RPBE gives a Bi-on-Te substitution (site 3 of 5) in Cd₃Mn₂Te₅ [Cm] (substituted fraction x = 1/15) a net spin moment of the cell of 29 μB and a largest spin moment on one atom of 4.244 μB. r2SCAN gives a neutral Mg-on-Zn antisite (site 2 of 2) in Mg3MnZn2O6 [P3m1] (36-atom cell, from the pure elements) (remark: not the ground state; doubtful: it includes the strain energy of another functional's geometry) a defect formation energy of -2.49 eV. PBEsol predicts that KRbHg₇ [P3m1] has a volume of 28.3 Å³/atom. PBEsol gives a (1 1 0)-oriented surface of rock-salt PbTe (18.2 Å thick film) a mean distance to the nearest neighbour of 3.078 Å, a distance between the film's outermost nuclei of 16.16 Å and a shortest distance between two atoms of 3.039 Å.